DFT results

1. RbAu₃Ga₂ (Pnma), structure optimized with r2SCAN, axes chosen so that a > c > b: LAK + Boltzmann transport with a constant relaxation time (remark: the same calculation in r2SCAN missed its lab check on Hall coefficients for a constant mean free path; so anisotropic that a polycrystal's value can lie far from the mean) ordinary Hall coefficient for B ∥ a and ωcτ ≪ 1 at 295 K (RH < 0 for electrons) -10.9 ×10⁻¹⁰ m³/C, initial slope dρ_H/dB of the ordinary Hall resistivity for B ∥ b at 295 K (negative if electron-like) 19.5 ×10⁻¹⁰ m³/C, weak-field ordinary Hall constant at 295 K for a c-axis field (positive if hole-like) 7.46 ×10⁻¹⁰ m³/C, ordinary ⟨RH⟩ (295 K, B → 0, orientation average) 5.37 ×10⁻¹⁰ m³/C
2. B2 RuGa (Pm3̄m): PBEsol lattice parameter a 2.990 Å; vs expt.: a = 3.01 Å (CsCl type)
3. Σ17(223) symmetric grain boundary with a [11̄0] tilt axis in FCC Ir: PBEsol + spin-orbit coupling + Landauer transport (remark: the same calculation in r2SCAN missed its lab check) specific resistance 0.557 fΩ m², electron reflection coefficient R (mean) 50.8 %, Landauer conductance divided by cross-sectional area 0.9124 ×10¹⁵ S/m²
4. the gas-phase reaction SiH(CH3)3 → SiH(CH3)2 + CH3: a collision-limit estimate on r2SCAN-D4//PBE0-D3(BJ) with Lindemann falloff (remark: not checked against measurements) common logarithm of an upper bound to k in s⁻¹ at 300 °C, N₂ bath gas at 100 Pa -13.2